Computed values

We ran the RPA on parting layers (on PBEsol's orbitals, with r²SCAN+rVV10's spacing and relaxation) on Bi3SeBr7 (P3m1, #156) and found that its exfoliation energy per unit area at the RPA level is 10.3 meV/Å^2.

When CdI2-type MgCl2 is calculated with the RPA on parting layers (on PBEsol's orbitals, with r²SCAN+rVV10's spacing and relaxation), the exfoliation energy per unit area at the RPA level is 8.1 meV/Å^2.

We ran the RPA on parting layers (on PBEsol's orbitals, with r²SCAN+D4's spacing and relaxation) on ZrOTe (P4/nmm, #129) and found that its exfoliation energy per unit area at the RPA level is 18.8 meV/Å^2.

We ran the RPA on parting layers (on PBEsol's orbitals, with r²SCAN+rVV10's spacing and relaxation) on Mg(SH)I (P63mc) and found that its exfoliation energy per unit area at the RPA level is 17.1 meV/Å^2.

When Janus SnSeS is calculated with the RPA on parting layers (on PBEsol's orbitals, with r²SCAN+rVV10's spacing and relaxation), the exfoliation energy per unit area at the RPA level is 16.3 meV/Å^2.

When Ga2MgH8 (P-3m1, #164) is calculated with the RPA on parting layers (on PBEsol's orbitals, with r²SCAN+rVV10's spacing and relaxation), the exfoliation energy per unit area at the RPA level is 11.2 meV/Å^2.

We ran the RPA on parting layers (on PBEsol's orbitals, with r²SCAN+D4's spacing and relaxation) on HfGe2F8 (C2/m, #12) and found that its exfoliation energy per unit area at the RPA level is 9.3 meV/Å^2.

We ran the RPA on parting layers (on PBEsol's orbitals, with r²SCAN+rVV10's spacing and relaxation) on Ca(SH)Br (P63mc) and found that its exfoliation energy per unit area at the RPA level is 12.0 meV/Å^2.

We ran the RPA on parting layers (on PBEsol's orbitals, with r²SCAN+rVV10's spacing and relaxation) on Mg2In2S5 (P-3m1) and found that its exfoliation energy per unit area at the RPA level is 13.5 meV/Å^2.

When hexagonal CdO2H2 is calculated with the RPA on parting layers (on PBEsol's orbitals, with r²SCAN+rVV10's spacing and relaxation), the exfoliation energy per unit area at the RPA level is 25.6 meV/Å^2.

We ran the RPA on parting layers (on PBEsol's orbitals, with r²SCAN+rVV10's spacing and relaxation) on PbO (Cmcm, #63) and found that its exfoliation energy per unit area at the RPA level is 20.6 meV/Å^2.

When InScS3 (Cmc21, #36) is calculated with the RPA on parting layers (on PBEsol's orbitals, with optB86b-vdW's spacing and relaxation), the exfoliation energy per unit area at the RPA level is 15.5 meV/Å^2.